Simulation summary

SiI$_{3}$CH$_{2}$CHCH$_{2}$ adsorbate on IrSi(011) with Si termination, indexed with axes b < a < c / rev-vdW-DF2 / shortest interfacial C–Ir bond, adsorbate C to surface Ir: 2.18 Å / shortest interfacial C–Si bond, adsorbate C to surface Si: 1.90 Å / shortest interfacial I–Ir bond, adsorbate I to surface Ir: 2.92 Å / shortest interfacial I–Si bond, adsorbate I to surface Si: 3.13 Å / intramolecular C–C bond length of the adsorbed species: 1.53 Å / C–Si bond length in the adsorbate: 1.90 Å